Simulation summary

gaseous 2-C5F8⁺ (doublet, cation of: octafluoro-2-pentyne) was studied in ωB97X-D3(BJ), where its minimum Hirshfeld charge on a single F atom equals -0.04 e, its most positive F net atomic charge by Hirshfeld partitioning equals 0.04 e, its minimum Hirshfeld charge on a single C atom equals -0.03 e, its most positive C net atomic charge by Hirshfeld partitioning equals 0.34 e, its lowest integrated spin density on a single F atom (Hirshfeld partitioning) equals 0.01 and its highest Hirshfeld spin population among the fluorine atoms equals 0.08.